First-principles data

According to HSE06, a boron interstitial defect (B_i) in rhombohedral YOF [R-3m] (remark: a lower state may be missing; this method missed its lab check) has a highest stable charge q of 3 e and a lowest charge state that is stable of -3 e.

According to r2SCAN+rVV10, the etch step (*Si)2(*SiH)SiF + HF(g) + NH3(g) → (*Si)(*SiH)SiF2 + *SiH + NH3(g) (HF breaking the Si-Si back bond, with NH3 as the proton's relay) on Si(100)-(2×1), with one H on each dimer atom (1.18 nm² cell) has a ΔZPE of activation from the adsorbed state of -0.09 eV, a zero-point vibrational energy correction to the TS energy, with separated reactants as the zero of energy of 0.06 eV, a zero-point energy correction to the co-adsorption energy of the reactant pair before reaction of 0.15 eV and a ΔE_ZPE for the reaction, from isolated reactants to isolated products of 0.02 eV.

At the a collision-limit estimate on ωB97M(2)//PBE0-D3(BJ) level, the gas-phase reaction Hf(NMe2)3(acac) → Hf(NMe2)3 + acac (acac: acetylacetonato) (remark: not checked against measurements) shows an upper limit of log10 k∞ (k∞ in s⁻¹) at 200 °C of -37.9, an upper limit of log10 k∞ (k∞ in s⁻¹) at 300 °C of -27.6 and an upper limit of log10 k∞ (k∞ in s⁻¹) at 400 °C of -20.4.

According to r2SCAN+rVV10, the reaction Si-Si + HF → Si-F + H-Si of one molecule with one Si-Si bond in amorphous H12Si108 (a-Si:H, 10 at.% H) (at one 2.45 Å bond picked for a low transition state, with the attacked Si bonded to 4 Si, and the leaving Si to 4 Si at angles of 102°, 114° and 118° to the bond, in the product) (remark: a learned potential made the glass) has a Bader effective charge of the Si being attacked of 0.55 e, a partial charge (Bader) on the leaving Si of 0.65 e, a QTAIM charge of the molecule's F atom of -0.91 e and a q_Bader(transferred H) of -0.63 e.

At the r2SCAN level, an O atom (bonded to 1 In and 2 Zn; 3.60 Å from the defect) at an O vacancy holding one H (charge +1; as H on metal; the missing O was bonded to 2 In and 1 Ga; nearest metals Ga at 1.7 Å, In at 2.1 Å, Zn at 3.3 Å, In at 3.4 Å and In at 3.6 Å) in a-InGaZnO4 at a low density of 4.75 g/cm³ (remark: not checked against measurements; a learned potential made the glass; includes a lasting rearrangement of the glass; without the cell's charged background, about 0.2 eV higher per unit of positive charge; with the core hole its sign may differ) shows a ΔEB(O 1s, initial state) with respect to the pristine-film O average of -0.67 eV and a ΔEB(O 1s, initial state) with respect to the same site in the defect-free cell of -0.08 eV.

According to RPBE-D3//r2SCAN+rVV10, HF on the bare In0.5Ga0.5As(110) surface (adsorbed as the whole molecule, 0.69 per square nanometre) (remark: the same calculation in r2SCAN+rVV10 missed its lab check; the alloy is an ordered stand-in) has an adsorption energy (negative if bound) of -0.44 eV.

At the r2SCAN+rVV10 level, MoO2Cl2(ads) on clean Pd(111) (adsorbed as the whole molecule, 0.95 per square nanometre) (remark: at best metastable, as a reacted form is lower in r2SCAN+rVV10) shows a q_ads (Bader, net) of -0.27 e and a ΔWF on adsorption of 0.49 eV.

At the r2SCAN level, Ti [P63/mmc] (in tension along [0001], other stresses relaxed) (remark: in r2SCAN the structure is unstable, or nearly so, even before it's strained) shows a volume strain εV in tension at ε = 15% of 6.1 %, a volume strain εV in tension at ε = 17.5% of 6.5 %, a volume strain εV in tension at ε = 20% of 7.2 %, a volume strain εV in tension at ε = 22.5% of 8.0 %, a volume strain εV in tension at ε = 25% of 9.3 % and a volume strain εV in tension at ε = 27.5% of 10.6 %.

At the r2SCAN level, a hydrogen interstitial defect complexed with a nitrogen interstitial defect (H_i–N_i) in 4H-SiC (4H polytype, charge 0, Cs symmetry, local vibrational mode: the 5th highest of 8) shows a harmonic frequency of 1052 cm-1, a harmonic wavenumber with deuterium substituted for the hydrogen atom of the defect of 993 cm-1 and a harmonic wavenumber after ¹⁴N → ¹⁵N isotopic substitution at the defect N atom of 1028 cm-1.

According to PBEsol on rescaled r2SCAN geometries, Cl trapped at a vacancy in Rh [Fm-3m] (Cl next to 12 Rh, including the vacancy's formation, Cl taken from Cl2 gas) (remark: not checked against measurements) has a heat of solution without zero-point correction of 2.85 eV and an E_sol incl. r2SCAN ZPE of 2.86 eV.

According to scalar-relativistic ωB97M-V, the isolated neutral Br–Ta diatomic system (lowest electronic state found, relative to the separated-atom limit) (remark: not checked against measurements) has a potential energy of interaction with the atoms 0.8 Å apart of 521.3 eV, a potential energy of interaction with the atoms 0.9 Å apart of 322.7 eV and a potential energy of interaction with the atoms 1 Å apart of 204.3 eV.

At the RPBE//rev-vdW-DF2 level, MoOF3* on Mo(111) (remark: the same calculation in rev-vdW-DF2 missed its lab check on binding energies; some starts fell apart, so it may be short-lived) shows a ΔG_ads (harmonic approximation, 200 °C, 10 Pa) of -2.56 eV, a ΔG_ads (harmonic approximation, 300 °C, 10 Pa) of -2.25 eV and a ΔG_ads (harmonic approximation, 400 °C, 10 Pa) of -1.94 eV.

According to r2SCAN, an O vacancy near the interface of amorphous HfO2 on amorphous In2O3 (6.5 Å into the amorphous In2O3 from interface 1, at a site bonded to 4 In, Fermi level at the VBM of amorphous In2O3, against O2 molecules) (remark: one site in one model; a lower structure may be missing; not checked against measurements) has a formation energy, charge state +2 of 0.48 eV.

At the r2SCAN+rVV10 level, perovskite SrTiO3 with 3 Sr replaced by La and 3 Ti by Al in a supercell of 8 formula units (stress-free P1 structure, one SQS configuration) (remark: not checked against measurements) shows a proportion of the valence band edge derived from oxygen states of 0.96 and a Ti weight at the conduction band minimum (CBM) of 0.96.

According to PBEsol on r2SCAN+rVV10 geometries, TiO2 (rutile) ((110) film strained 50% of the way to the lattice of RuO2, space group Cmm2, the ideal rutile cell's axes a ≤ b) (remark: this method missed its lab check) has an a-axis high-frequency permittivity ε∞ of 7.60, an ε∞ (E ∥ b) of 7.60 and a clamped-ion dielectric constant in the c direction of 8.67.

At the r2SCAN level, a nitrogen interstitial defect (N_i) in monoclinic ZrHfO4 [Pc] (ferroelectric orthorhombic phase with alternating (001) planes of Hf and Zr, q = -3, at the O site neighboring 2 Zr at 2.04–2.16 Å and 1 Hf at 2.13 Å) (remark: such values missed their lab check, which had only other elements; metastable, as the same atoms form a lower defect; the frozen core may make Hf's shifts 10 to 20% too large) shows a defect-induced change in the 4f binding energy of one hafnium atom 2.4 Å from the center of the defect (initial-state model, relative to the perfect crystal) of -0.54 eV, a defect-induced change in the 4f binding energy of one hafnium atom 3.1 Å from the center of the defect (initial-state model, relative to the perfect crystal) of -0.59 eV and a defect-induced change in the 4f binding energy of one hafnium atom 3.2 Å from the center of the defect (initial-state model, relative to the perfect crystal) of -0.63 eV.